HSE06 ΔSCF on r²SCAN+rVV10 geometries run on SnO2(110) (rutile, clean surface), C atom (in C5H7O2; bonded to H and 2 C) of reacted acetylacetone (enol) (split into C5H7O2 (on Sn) and H (on O)), coverage 0.78 × 10¹⁴ cm⁻² (remark: its lab check passed, but had no case like this; other products may be lower) finished: C 1s binding energy (referenced to the vacuum level of the adsorbate-free surface, calibrated to one measured line) = 290.27 eV
r²SCAN ΔSCF on r²SCAN+rVV10 geometries run on hydroxylated α-Al2O3(0001) (15.3 bridging OH/nm²), C atom (in a molecule with no bond to the surface; bonded to 3 H and C; one of 6 alike) of intact adsorbed SiH2(NHtBu)2, coverage 0.73 × 10¹⁴ cm⁻² (remark: its lab check passed, but had no case like this) finished: C 1s binding energy (referenced to the vacuum level of the adsorbate-free surface, calibrated to one measured line) = 289.42 eV
HSE06 ΔSCF on r²SCAN+rVV10 geometries run on α-cristobalite SiO2(101) slab with a surface F density of 4.9 atoms/nm², C atom (bonded to 3 H and C; C-C 1.53 Å; one of 3 alike) of intact adsorbed Hf(NEtMe)4, coverage 0.61 × 10¹⁴ cm⁻² (remark: its lab check passed, but had no case like this) finished: C 1s binding energy (referenced to the vacuum level of the adsorbate-free surface, calibrated to one measured line) = 290.64 eV
PBEsol ΔSCF on r²SCAN+rVV10 geometries run on β-Si3N4 (0001) surface without adsorbates, C atom (in C2H5Ga; bonded to 2 H, C and Ga) of reacted GaEt3 (split into C2H5Ga (on N) and 2 × C2H5 (on Si)), coverage 0.67 × 10¹⁴ cm⁻² (remark: its lab check passed, but had no case like this; the surface is metastable, as it has a lower form; other products may be lower) finished: C 1s binding energy (referenced to the vacuum level of the adsorbate-free surface, calibrated to one measured line) = 289.67 eV
r²SCAN ΔSCF on r²SCAN+rVV10 geometries run on Si0.5Ge0.5(100)-(2×1) slab whose dimer atoms each carry one Cl, C atom (in C2H5; bonded to 3 H and C) of reacted AlEt3 (split into C4H10AlCl (with Cl from the slab, with no bond to the surface) and C2H5 (on Si)), coverage 0.82 × 10¹⁴ cm⁻² (remark: its lab check passed, but had no case like this; one random arrangement of the alloy; other products may be lower) finished: C 1s binding energy (referenced to the vacuum level of the adsorbate-free surface, calibrated to one measured line) = 289.72 eV
PBEsol ΔSCF on r²SCAN+rVV10 geometries run on clean (010)-oriented NiSi surface (Pnma convention, b shorter than a and c), C atom (bonded to 3 H and N; one of 8 alike) of intact adsorbed Hf(NMe2)4, coverage 0.44 × 10¹⁴ cm⁻² (remark: its lab check passed, but had no case like this; the thin slab distorts; the surface is metastable, as it has a lower form; partly dissociated, with a bond stretched by over 18%; a charge-transfer final state, so the main line may lie higher) finished: E_B(C 1s) (E_F = 0, calibrated to one experimental line) = 286.00 eV
HSE06 ΔSCF on r²SCAN+rVV10 geometries run on Si(100)-(2×1) with two Cl atoms per dimer, one at each end, C atom (in CH3; bonded to 3 H, and to Si of the surface) of reacted Hf(MeCp)2Me(OMe) (split into C13H17ClHfO (with Cl from the slab, with no bond to the surface) and CH3 (on Si)), coverage 0.42 × 10¹⁴ cm⁻² (remark: its lab check passed, but had no case like this; other products may be lower) finished: C 1s binding energy (referenced to the vacuum level of the adsorbate-free surface, calibrated to one measured line) = 289.02 eV
PBEsol ΔSCF on r²SCAN+rVV10 geometries run on clean Al(111), C atom (in C6H14N; bonded to H, N and 2 C; one of 2 alike) of the adsorbed product of the step SiH3(NiPr2) → SiH3* + NiPr2*, coverage 0.91 × 10¹⁴ cm⁻² (remark: its lab check passed, but had no case like this; the product may have lower forms) finished: E_B(C 1s) (E_F = 0, calibrated to one experimental line) = 285.58 eV
HSE06 ΔSCF on r²SCAN+rVV10 geometries run on aminated monoclinic HfO2(001), with 3.8 bridging NH2 and 3.8 bridging OH per nm², C atom (bonded to 3 H and C; one of 2 alike) of intact adsorbed iPrOH, coverage 0.95 per nm² (remark: its lab check passed, but had no case like this; the surface is metastable, as it has a lower form) finished: C 1s binding energy (referenced to the vacuum level of the adsorbate-free surface, calibrated to one measured line) = 290.27 eV
r²SCAN ΔSCF on r²SCAN+rVV10 geometries run on fluorinated wurtzite ZnO(10-10) with 11.9 F per nm², C atom (in C2H6Al; bonded to 3 H and Al) of reacted AlMe2Cl (split into C2H6Al (on F, O and Zn) and Cl (on Zn)), coverage 0.75 × 10¹⁴ cm⁻² (remark: its lab check passed, but had no case like this; the surface is metastable, as it has a lower form; other products may be lower) finished: C 1s binding energy (referenced to the vacuum level of the adsorbate-free surface, calibrated to one measured line) = 288.94 eV
r²SCAN ΔSCF on r²SCAN+rVV10 geometries run on clean Mo(110), C atom (bonded to 3 H and N; one of 6 alike) of intact adsorbed Al(NMe2)3, coverage 0.89 × 10¹⁴ cm⁻² (remark: its lab check passed, but had no case like this) finished: E_B(C 1s) (E_F = 0, calibrated to one experimental line) = 285.69 eV
r²SCAN ΔSCF on r²SCAN+rVV10 geometries run on hydroxylated anatase TiO2(001), with 4.7 terminal OH per nm², C atom (in C12H30N3Ti; bonded to 3 H and C; one of 6 alike) of the adsorbed product of the step O-H* + Ti(NEt2)4 → O-Ti(NEt2)3* + HNEt2, coverage 0.78 per nm² (remark: its lab check passed, but had no case like this; the real surface's full reconstruction is left out; the product may have lower forms) finished: C 1s binding energy (referenced to the vacuum level of the adsorbate-free surface, calibrated to one measured line) = 289.77 eV
PBEsol ΔSCF on r²SCAN+rVV10 geometries run on a-Ta2O5 (4.7 OH/nm²), C atom (in C2H6AlO; bonded to 2 H, C and Al) of the adsorbed product of the step O-AlEt2* + H2O → O-AlEt(OH)* + C2H6 (earlier: AlEt3 monomer binds at O-H and loses Et as C2H6), coverage 0.79 × 10¹⁴ cm⁻² (remark: its lab check passed, but had no case like this; one small patch, and a learned potential made the glass; the surface is metastable, as it has a lower form; the product may have lower forms) finished: C 1s binding energy (referenced to the vacuum level of the adsorbate-free surface, calibrated to one measured line) = 287.77 eV
r²SCAN ΔSCF on r²SCAN+rVV10 geometries run on Ru(0001)-(2×2) with 0.25 ML of O in hcp sites, C atom (bonded to 3 H and N; C-N 1.46 Å) of intact adsorbed Hf(NEtMe)4, coverage 0.57 × 10¹⁴ cm⁻² (remark: its lab check passed, but had no case like this; the hole is probably overscreened in this small cell; a charge-transfer final state, so the main line may lie higher) finished: E_B(C 1s) (E_F = 0, calibrated to one experimental line) = 286.31 eV
r²SCAN ΔSCF on r²SCAN+rVV10 geometries run on clean Cu(111), C atom (bonded to 3 F and I) of intact adsorbed CF3I, coverage 1.14 × 10¹⁴ cm⁻² (remark: its lab check passed, but had no case like this) finished: E_B(C 1s) (E_F = 0, calibrated to one experimental line) = 289.54 eV
RPBE ΔSCF on r²SCAN+rVV10 geometries run on bare, unpassivated (001) surface of the C54 polymorph of TiSi2, C atom (in C6O5W; bonded to W, and to 2 Si and 2 Ti of the surface) of reacted W(CO)6 (split into C6O5W (on Si and Ti) and O (on Si and Ti)), coverage 0.64 × 10¹⁴ cm⁻² (remark: its lab check passed, but had no case like this; the thin slab distorts; the surface is metastable, as it has a lower form; other products may be lower) finished: E_B(C 1s) (E_F = 0, calibrated to one experimental line) = 282.84 eV